According to DFT (r2SCAN), the Mn-N pair (Mn on Co's site and interstitial N) in Co (Fm-3m) (108-site supercell, 3.07 Å apart, sharing 3 host neighbours, N beside 6 Co) (remark: not checked against measurements; r2SCAN overstates cobalt's moment) has a binding energy (positive if they attract) of 0.073 eV.
According to RPBE on rescaled r2SCAN geometries, the Ni-P complex formed by replacing two Cu atoms with one Ni and one P in cubic Cu (Fm-3m, No. 225) (2.29 Å pair in a 108-site cell, parent sites 2.53 Å apart, 4 host atoms common to both first shells) (remark: the same calculation in r2SCAN missed its lab check on indium's pairs in Cu and Ag) has a binding energy (positive if they attract) of 0.133 eV.
At the RPBE on rescaled r2SCAN geometries level, the Ti-P complex formed by replacing two Ru atoms with one Ti and one P in hexagonal Ru (P63/mmc, No. 194) (4.06 Å pair in a 96-site cell, parent sites 4.27 Å apart, 3 host atoms common to both first shells) (remark: the same calculation in r2SCAN missed its lab check on indium's pairs in Cu and Ag; the interaction reaches far, so further shells and periodic images may matter) shows a binding energy (positive if they attract) of -0.206 eV.
According to DFT (r2SCAN), the As_Si–O_Ni pair with O off-center in orthorhombic NiSi (Pnma, No. 62) (MnP prototype, 96-site cell, pair distance d = 4.59 Å vs 3.48 Å between their ideal sites, no host neighbors in common, O 3-fold coordinated by Si) (remark: not checked against measurements; may include binding to the vacancy beside O) has a binding energy (positive if they attract) of -0.023 eV.
At the r2SCAN+rVV10 level, one Cs atom on a free-standing octahedral (1T) HfSe2 monolayer missing one Se atom from the upper face and a nearest Se atom from the lower face (remark: this method missed its lab check; the empty opening is metastable) shows a binding energy (at its deepest site, against the free atom, positive if bound) of 2.76 eV, an energy relative to the free atom (at the transition state for passing through) of 0.37 eV, an energy relative to bulk Cs (at its deepest site) of -1.98 eV, an energy relative to bulk Cs (at the transition state for passing through) of 1.15 eV, an energy relative to an adatom on the pristine sheet (at its deepest site) of 0.11 eV and an energy relative to an adatom on the pristine sheet (at the transition state for passing through) of 3.24 eV.
At the HSE06-D3(BJ) on r2SCAN+rVV10 geometries level, a single Si atom on suspended graphene containing a hexavacancy (one C6 ring removed) (remark: barely checked against measurements) shows a binding energy (at its deepest site, against the free atom, positive if bound) of 7.22 eV and an energy relative to an adatom on the pristine sheet (at its deepest site) of -6.68 eV.
According to rev-vdW-DF2 on r2SCAN+rVV10 geometries, one W atom on free-standing monolayer 1H-MoS2 with two neighbouring empty S columns (remark: the same calculation in r2SCAN+rVV10 missed its lab check; at its deepest site the atom has taken the place of one Mo, which it pushed off) has a binding energy (at its deepest site, against the free atom, positive if bound) of 6.93 eV and an energy relative to an adatom on the pristine sheet (at its deepest site) of -4.79 eV.
According to DFT (r2SCAN), the substitutional-interstitial Ru-N pair (Ru on the Mo site) in cubic Mo (Im-3m, No. 229) (108-site cell, d_pair = 2.17 Å, 4 host neighbors in common, CN(N–Mo) = 5) (remark: not checked against measurements; the interaction reaches far, so further shells and periodic images may matter) has a binding energy (positive if they attract) of -0.105 eV.
At the r2SCAN+rVV10 level, one zirconium atom on free-standing monolayer 1H-MoSe2 with a vacancy of one molybdenum and all its six selenium neighbours (remark: this method missed its lab check; includes a lasting relaxation of the sheet; the empty opening is metastable) shows a binding energy (at its deepest site, against the free atom, positive if bound) of 9.20 eV, an energy relative to the free atom (at the transition state for passing through) of -8.66 eV, an energy relative to bulk Zr (at its deepest site) of -3.24 eV, an energy relative to bulk Zr (at the transition state for passing through) of -2.70 eV, an energy relative to an adatom on the pristine sheet (at its deepest site) of -6.82 eV and an energy relative to an adatom on the pristine sheet (at the transition state for passing through) of -6.28 eV.
According to rev-vdW-DF2 on r2SCAN+rVV10 geometries, single Zr atom on freestanding 1H-WS2 monolayer with two adjacent S column vacancies (four S atoms missing) (remark: the same calculation in r2SCAN+rVV10 missed its lab check; a lower state that displaces an atom of the sheet isn't counted) has a binding energy (at its deepest site, against the free atom, positive if bound) of 6.62 eV and an energy relative to an adatom on the pristine sheet (at its deepest site) of -4.13 eV.
According to HSE06-D3(BJ) on r2SCAN+rVV10 geometries, one H atom on free-standing graphene with a single C vacancy whose 3 rim atoms are replaced by N (remark: barely checked against measurements) has a binding energy (at its deepest site, against the free atom, positive if bound) of 4.90 eV, an energy relative to ½ H2 (at its deepest site) of -2.64 eV and an energy relative to an adatom on the pristine sheet (at its deepest site) of -4.13 eV.
At the DFT (r2SCAN) level, interstitial C paired with interstitial H in cubic Rh (Fm-3m, No. 225) (periodic simulation cell of 108 sites) (remark: not checked against measurements) shows a binding energy (of the most stable configuration found, positive if they attract) of -0.014 eV.